At the r2SCAN+rVV10 level, an inhibitor layer of (dimethylamino)trimethylsilane (bound by SiMe3(NMe2) + H* → SiC3H9* + C2H7N) on amorphous Ta2O5 surface with an OH density of 4.7 nm⁻² (1.27 nm² cell, 0.8 molecules per nm²) (remark: one patch of a glass that a learned potential made; the slab has a lower form) shows a fraction of the surface covered by the molecules' van der Waals spheres of 0.23, a diameter of the widest opening of 9.4 Å and a mean height of the molecules' top atoms above the surface of 4.0 Å.
At the RPBE ΔSCF on r2SCAN+rVV10 geometries level, a surface Ti atom (bonded to 8 Si, and to I of the adsorbate; level with the adsorbate-free surface's top heavy atom; one of 2 alike) beside intact adsorbed SiH2I2 on bare TiSi2 (001) substrate (C54 phase) (coverage 0.64 per nm²) (remark: its lab check passed, but had no case like this; the thin slab distorts; the surface is metastable, as it has a lower form; its calibration, in a metal, may not carry over; at best metastable, as a reacted form is lower) shows a core-level Ti 2p3/2 binding energy (from the Fermi level, calibrated to one measured line) of 453.84 eV.
At the transition-state theory on optB88-vdW//r2SCAN+rVV10 level, tetrakis(tert-butoxo)hafnium adsorbed on amorphous HfO2 surface with an OH density of 6.7 nm⁻² (2.39 nm² cell) (remark: not checked against measurements; one patch of a glass that a learned potential made) shows a Arrhenius activation energy of molecular desorption (250 °C) of 2.33 eV, a log10 of the rate constant of molecular desorption in s⁻¹ (150 °C) of -2.4, a log10 of the rate constant of molecular desorption in s⁻¹ (250 °C) of 3.0, a log10 of the rate constant of molecular desorption in s⁻¹ (350 °C) of 6.5 and a log10 of the rate constant of molecular desorption in s⁻¹ (450 °C) of 9.1.
At the r2SCAN+rVV10 level, the reaction O-H* + Mo(cht)(CO)3 → O-Mo(CO)3(cht·H)* (Mo(cht)(CO)3 = tricarbonyl(cycloheptatriene)molybdenum) on amorphous TiO2 surface with an OH density of 4.1 nm⁻² (1.46 nm² cell) (remark: this method missed its lab check on barriers; one patch of a glass that a learned potential made) shows an activation barrier (from the adsorbed state) of 0.73 eV and a transition-state energy (relative to the separated reactants) of -0.37 eV.